First-principles data

With r2SCAN, we obtain for a Zn atom (bonded to 4 O; 3.95 Å from the defect) at interstitial H (charge -1; as a hydroxyl; nearest metals Zn at 2.5 Å, Ga at 2.9 Å, In at 2.9 Å, Ga at 2.9 Å and In at 3.0 Å) in amorphous multicomponent oxide with In, Ga and Zn cations in a mole ratio of 3:1:2 (remark: such values missed their lab check; a learned potential made the glass; it may ionize in a larger cell; metals trap two of the electrons, and in HSE06 such forms are almost never as stable as charge +1; the sign means little, as η is near 1) a ⁶⁷Zn quadrupole coupling C_Q (eQV_zz/h) of 13.7 MHz and a quadrupolar asymmetry parameter η$_Q$ of 0.96. With HSE06 on r²SCAN geometries, we obtain for a Zn atom (bonded to 4 O; 3.64 Å from the defect) at an O vacancy (charge 0; the missing O was bonded to 1 In and 3 Zn; nearest metals Zn at 1.4 Å, Zn at 1.8 Å, In at 2.0 Å, Zn at 2.5 Å and Zn at 3.1 Å) in amorphous oxide of In and Zn in the atomic ratio 1:3 (remark: such values missed their lab check; a learned potential made the glass; the structure isn't a minimum in HSE06) a ⁶⁷Zn quadrupole coupling C_Q (eQV_zz/h) of 24.4 MHz. With LAK on r²SCAN geometries, we obtain for a Zn atom (bonded to 5 O at 2.03 to 2.21 Å) in amorphous Ga-Zn oxide (Ga:Zn = 1:1) (defect-free, quenched sample 2) (remark: such values missed their lab check; a learned potential made the glass) a ⁶⁷Zn quadrupole coupling C_Q (eQV_zz/h) of 13.4 MHz. With r2SCAN, we obtain for a Zn atom (bonded to 4 O; 3.93 Å from the defect) at interstitial H (charge -1; as H on metal; nearest metals Ga at 1.6 Å, Zn at 2.9 Å, Ga at 3.2 Å, In at 3.2 Å and Ga at 3.3 Å) in amorphous InGaZnO$_4$ (remark: such values missed their lab check; a learned potential made the glass; usually not the lowest form at this charge) a ⁶⁷Zn quadrupole coupling C_Q (eQV_zz/h) of 15.9 MHz and a quadrupolar asymmetry parameter η$_Q$ of 0.49.